DFT results

(001)-oriented ZnAg$_{2}$F$_{5}$ surface in Cmcm, orthorhombic, 15.9 Å thick / PBEsol / near-Fermi-level density of states (DOS, window half-width ≈ 0.2 eV) 0.580 states/eV per atom